| Formula | System | Method | Remark | Apparent activation energy relative to the gas-phase reactant [eV] |
|---|---|---|---|---|
| the reaction CH3CH(CH3)OH* → CH3CH(CH2)OH* + H* on Mo(110) precovered with 5.3 Br per nm² | 1.12 nm² cell | rev-vdW-DF2 | this method missed its lab check on clean surfaces' barriers; any barrier to entering the layer is left out | 0.13 |
| reaction Si2H6* → SiH3SiH2* + H* on Si-terminated IrSi(011) (axes b < a < c) precovered with 4.4 PF3 per nm² | A = 1.57 nm² | rev-vdW-DF2 | this method missed its lab check on clean surfaces' barriers; the saddle has no imaginary mode on a rigid slab; any barrier to entering the layer is left out | -0.18 |